DFT results

GGA-PBE predicts that cubic AuInPd2 in Fm-3m, no. 225 (external pressure of 2.5 GPa) has a DOS within ~0.2 eV of EF of 0.362 states/eV per atom and an average Fermi velocity of 9.364 10⁵ m/s.
GGA-PBE gives cubic Laves phase Co2Nb ((001) in-plane biaxial strain of +3%) a DOS within ~0.2 eV of EF of 1.647 states/eV per atom, a spin polarization near the Fermi level of -10.73 %, a highest spin moment of any atom of 0.329 μ_B and an average of the two in-plane principal stresses (tension taken as positive) of 9.541 GPa.